We ran ωB97M-V//ωB97X-D3(BJ) on gaseous Nb(NtBu)⁺ (cation of: (tert-butylimido)niobium) and found that its spin multiplicity of the ground state is 3.
We ran r2SCAN molecular dynamics on a recoiling Al atom in Al2O3 (corundum structure, bonded to 6 O, 190-atom cell at 0 K, kicked along [1 -0.12 -0.88 -0.05], 38° from pointing at a bonded neighbour, on a line that passes 0.8 Å from the Al atom 2.7 Å ahead, one trajectory after a recoil of 81 eV) and found that its t(E_pot,max) is 58.9 fs, its displacement of the primary knock-on atom from its lattice site at maximum potential energy is 2.78 Å, its closest approach between any two aluminum atoms in the cell is 1.30 Å, its minimum Al–O pair separation r_min attained in the simulation box is 1.16 Å and its closest approach between any two oxygen atoms in the cell is 1.30 Å.
We ran r2SCAN+rVV10 in VASP on adsorbed Ta cluster of size n = 4 on Al(111) (lowest form found, unreacted with the surface) (remark: this method missed its lab check; rests on an intact structure that is metastable against reacting with the surface) and found that its per-atom atomisation energy of the adsorbed cluster into gas-phase atoms, leaving the clean slab is 6.14 eV.
We ran ωB97M-V without VV10//ωB97X-D3(BJ) on gaseous TaCl4(OH) (name: tetrachloro(hydroxo)tantalum) (remark: not checked against measurements) and found that its mean static electronic polarizability ⟨α⟩ is 15.7 Å^3.
We ran rev-vdW-DF2 on the reaction Sc(N(CH3)2)3(g) + 3/2 [AlCl3]2(g) + 3 H2(g) → Al3Sc(s) + 3 HCN(g) + 3 CH4(g) + 9 HCl(g) (remark: this method missed its lab check, putting depositions too far uphill) and found that its ΔEel for the reaction is 13.84 eV, its ΔrG at 200 °C, pi = 1 bar for every gas is 6.69 eV, its ΔrG at 300 °C, pi = 1 bar for every gas is 5.35 eV and its ΔrG at 400 °C, pi = 1 bar for every gas is 4.03 eV.
When a Zn atom (bonded to 5 O; 3.02 Å from the defect) at an O vacancy holding one H (charge -1; as H on metal; the missing O was bonded to 1 In, 2 Ga and 1 Zn; nearest metals Ga at 1.7 Å, Ga at 1.7 Å, Zn at 1.9 Å, In at 2.6 Å and Ga at 3.2 Å) in In-Ga-Zn oxide (amorphous, 1:3:6 metal atomic ratio) is calculated with LAK on r2SCAN geometries (remark: such values missed their lab check; a learned potential made the glass; metals trap two of the electrons, and in HSE06 such forms are almost never as stable as charge +1), the ⁶⁷Zn quadrupole coupling constant (C_Q) is 23.9 MHz.
We ran LC-ωPBE-D3(BJ)/SMD//B3LYP-D4 with no outer waters and a literature proton hydration energy on the aqueous equilibrium [Ca(OH)(H2O)6]⁺ + H2O ⇌ [Ca(OH)2(H2O)6] + H⁺ (remark: the same calculation in ωB97M-V/SMD missed its lab check; the method's mean absolute error on like measurements is 4.1 log units) and found that its pK_a at 25 °C is 18.8.
We ran r2SCAN+rVV10 on TiO2:Bi (α-PbO2 structure, 2 Bi_Ti and 1 V_O in the 8-f.u. cell) (lowest arrangement found, stress-free, space group P1) (remark: not checked against measurements; the α-PbO2-type cell is probably only metastable; the α-PbO2-type cell is partly reconstructed; the α-PbO2-type cell's phonons weren't tested) and found that its average bond length dav of Ti is 1.914 Å, its effective number of neighbours coordinating titanium is 5, its average bond length dav of Bi is 2.350 Å and its effective number of neighbours coordinating bismuth is 6.3.
When the reaction Hf* + 4 F* + SiBr4(g) → Hf vacancy + HfF3Br(g) + SiFBr3(g) at a top Hf atom (originally bonded to 5 F and 1 O) on amorphous HfO2 with 6.7×10¹⁴ F atoms/cm² (1.19 nm² cell) is calculated with RPBE//r2SCAN+rVV10 (remark: r2SCAN+rVV10 missed its lab check on which materials etch; one patch of a glass that a learned potential made; the surface is metastable, as it has a lower form), the total reaction energy per atom removed is 1.28 eV.
We ran HSE06-D3(BJ)//r2SCAN+rVV10 on the reaction Ag* + Cl* + 2 PMe3(g) → Ag vacancy + AgCl(PMe3)2(g) at a top Ag atom (originally bonded to 4 Cl) on (100) AgCl (1.81 nm² cell) (remark: not checked against measurements; the whole slab distorted, so it may not be the real surface) and found that its total reaction energy per atom removed is 0.24 eV.
When an O atom (of a hydroxyl; neighbours Ga at 1.85 Å (which has 4 O), Ga at 2.14 Å (5 O); H at 0.992 Å; 0.99 Å from the defect) at interstitial H (charge +1; as a hydroxyl; nearest metals Ga at 2.3 Å, Ga at 2.6 Å, In at 2.8 Å, In at 3.1 Å and In at 3.1 Å) in a-InGaZnO4 model prepared by cooling at 3 K/ps is calculated with r2SCAN (remark: not checked against measurements; a learned potential made the glass; without the cell's charged background, about 0.2 eV higher per unit of positive charge; with the core hole its sign may differ), the initial-state chemical shift of the O 1s binding energy from its mean in the defect-free film is 0.79 eV and the initial-state oxygen 1s core-electron binding energy minus that of the same atom without the defect is 1.06 eV.
When an In atom (neighbours O at 2.03, 2.14, 2.14 and 2.23 Å; H at 1.86 Å; nearest metal Ga at 3.12 Å; 1.86 Å from the defect) at an O vacancy holding one H (charge +1; as H on metal; the missing O was bonded to 3 In; nearest metals In at 2.0 Å, In at 2.2 Å, In at 2.2 Å, Ga at 3.0 Å and Zn at 3.1 Å) in In-Ga-Zn oxide (amorphous, 4:2:3 metal atomic ratio) is calculated with LAK ΔSCF on r2SCAN geometries (remark: not checked against measurements; a learned potential made the glass; without the cell's charged background, about 0.2 eV higher per unit of positive charge), the In 3d BE shift vs. mean In BE of the defect-free film is 0.06 eV.
We ran DD-RSH-CAM on an As_{O} center in trigonal LN and found that its nearest-neighbour As–O distance, charge state +3 is 1.81 Å, its distance of the As atom from the lattice site, charge +3 is 1.37 Å, its nearest-neighbour As–O distance, charge state +1 is 1.87 Å, its distance of the As atom from the lattice site, charge +1 is 0.78 Å, its nearest-neighbour As–Li distance, charge state -1 is 2.35 Å and its distance of the As atom from the lattice site, charge -1 is 0.62 Å.
We ran r2SCAN+rVV10 on a perovskite CaTiO3 supercell of 8 formula units with 1 Ti replaced by Ga and another 1 by Nb (lowest arrangement found, stress-free, space group P1, pseudocubic axes a ≤ b ≤ c) (remark: not checked against measurements; functionals disagree on how polar it is; includes local shifts around the defects) and found that its avg. Ti polar shift ∥ a is 0.018 Å, its b component of the average Ti polar displacement is 0.007 Å and its average Ti polar off-centering along c is 0.025 Å.
We ran B2GP-PLYP-D3(BJ)//ωB97X-D3(BJ) on dissociative electron capture by gaseous CClBrI to give CClBr⁻ and atomic iodine (remark: not checked against measurements) and found that its thermochemical threshold Eth(0 K) is -0.04 eV.
When the gas-phase dissociation MgCl(OtBu)⁺ → Mg(OtBu)⁺ (rearranged) + Cl is calculated with ωB97M-V//ωB97X-D3(BJ) (remark: not checked against measurements), the energy of dissociation at 0 K is 2.87 eV.
We ran scalar-relativistic r2SCAN on an isolated pair of neutral Ag atoms (lowest electronic state found, relative to the separate atoms) (remark: not checked against measurements) and found that its potential energy of interaction with the atoms 1.4 Å apart is 43.52 eV, its potential energy of interaction with the atoms 1.5 Å apart is 27.69 eV, its potential energy of interaction with the atoms 1.6 Å apart is 17.17 eV, its potential energy of interaction with the atoms 1.8 Å apart is 5.679 eV, its potential energy of interaction with the atoms 2 Å apart is 0.851 eV and its potential energy of interaction with the atoms 2.2 Å apart is -1.046 eV.
We ran CCSD(T)//ωB97X-D3(BJ) on the gas-phase ion-pair formation e⁻ + NbO(NH2)2 → Nb(NH2)2⁺ + O⁻ + e⁻ (remark: not checked against measurements; some of this molecule's thresholds have a large triples correction) and found that its thermochemical threshold Eth(0 K) is 12.96 eV.
We ran HISS on interstitial H near the interface of amorphous HfO2 on amorphous InGaZnO4 (1.0 Å into the amorphous InGaZnO4 from interface 2, bonded to 1 O at charge +1, bonded to 1 Hf + 2 Zn at charge -1) (remark: one site in one model; shallow levels aren't counted) and found that its stable charge state q for any EF in the a-InGaZnO4 gap is 1 e.
When the reaction Mo(PF2)2(PF3)3* → Mo(PF2)(PF3)3* + PF2* on Mo(110) is calculated with RPBE//rev-vdW-DF2 (remark: this method puts whole depositions too far uphill; a bond is so stretched that an adsorbate may be little more than its pieces), the reaction energy with each species adsorbed separately is -0.48 eV.
When the reaction Al(CH3CH(CH2)CH3)(EtCp)* → Al(CH3CH(CH2)CH3)* + (EtCp)* on Al-terminated RuAl(100) is calculated with rev-vdW-DF2, the Al-C bond length in the transition state (breaking bond) is 2.80 Å, the absolute value of the transition-state imaginary frequency, frozen slab is 54 cm^-1, the q_ads(TS), net Bader charge is -2.31 e and the ZPE(TS) − ZPE(reactant state) is -0.04 eV.
When the (31-44) twin boundary in hcp Hf is calculated with r2SCAN (remark: not checked against measurements; may depend on the cell's size), the work of separation, W_sep is 3.18 J/m2.
When La-doped In2O3 (Ia-3, 9.5×10²⁰ cm⁻³, 3.12% of In sites substituted) (periodic array of neutral dopants, site beside 6 O, at the undoped r2SCAN lattice, site symmetry 2, no spin-orbit coupling) is calculated with r2SCAN (remark: not checked against measurements; another form is close in energy, and other methods may prefer it), the calculated gap between occupied and unoccupied bands of the doped supercell at the sampled k-points is 1.758 eV.
We ran r2SCAN+rVV10//rev-vdW-DF2 on the reaction TaNBr* → TaN* + Br* on N-terminated ε-TaN(10-11) (remark: the same calculation in rev-vdW-DF2 missed its lab check) and found that its activation barrier relative to the adsorbed reactant is 0.37 eV.